Calculations on a neutral native cadmium interstitial (Cdᵢ) in ordered Cd₀.₂₅Zn₀.₇₅S₀.₅Se₀.₅ (#115) (supercell of 32 atoms) with HSE06 hybrid DFT yield a computed widest DOS gap near the Fermi level E_F of 1.102 eV and a computed energy gap between occupied and unoccupied states of 1.030 eV. With DD-r2SCANH, we obtain for a neutral sodium-on-potassium antisite (Na_K) in ordered K₀.₅Na₀.₅TaO₃ (#38) (supercell of 40 atoms) a computed widest DOS gap near the Fermi level E_F of 4.456 eV and a computed energy gap between occupied and unoccupied states of 4.456 eV. With PBEsol+D3(BJ), we obtain for ordered In₀.₁₂₅Ga₀.₆₂₅Al₀.₂₅N (#111) a computed widest DOS gap near the Fermi level E_F of 1.952 eV and a computed energy gap between occupied and unoccupied states of 1.952 eV. With HISS, we obtain for V₂AlF₉ (#164) (remark: doubtful) a computed widest DOS gap near the Fermi level E_F of 4.521 eV. In experiments on In0.5Al0.5N (alloy, wurtzite, P63mc), the optical gap is 2.56 eV (film, sputtered on sapphire, degenerate n-type 10^20-10^21 cm-3, Burstein-Moss shifted). With M05, we obtain for a neutral missing nitrogen atom (V_N) (next to 4 In) in ordered In₀.₅Al₀.₅N (#160) (supercell of 32 atoms) (remark: doubtful: the moment doesn't fit the electron count, so bands are partly filled on this k-mesh) a computed widest DOS gap near the Fermi level E_F of 1.602 eV, a computed energy gap between occupied and unoccupied states of 0.000 eV, a net spin magnetisation per cell of 0.750 μB and a maximum local spin moment of 0.068 μB. Calculations on a neutral missing phosphorus atom (V_P) in GaAl₃N₃P (#38) (supercell of 64 atoms) with HSE06 hybrid DFT yield a computed widest DOS gap near the Fermi level E_F of 0.364 eV, a computed energy gap between occupied and unoccupied states of 0.364 eV, a net spin magnetisation per cell of 1 μB and a maximum local spin moment of 0.041 μB. Calculations on thallium-site indium (In_Tl) in ScTlGeBr₆ (#149) (substitution level 1/6) with DD-RSH-CAM yield a computed widest DOS gap near the Fermi level E_F of 4.559 eV and a computed energy gap between occupied and unoccupied states of 4.559 eV. With HSE06 hybrid DFT, we obtain for Al₆As₅Sb (#25) a computed widest DOS gap near the Fermi level E_F of 1.512 eV and a computed energy gap between occupied and unoccupied states of 1.512 eV.